- Y5Cu4In in P4/mmm: r²SCAN rigidity modulus 35.3 GPa, elastic modulus 91.0 GPa, negative ratio of transverse to axial strain 0.29, theoretical density 6.16 g cm⁻³, bulk modulus (K) 71.9 GPa, universal anisotropy index (5G_V/GR + KV/KR − 6) 0.06
- TiPt4 in P4/mmm, No. 123: r²SCAN nearest-neighbour Ti–Pt distance 2.65 angstrom, dNN(Pt–Pt) 2.75 angstrom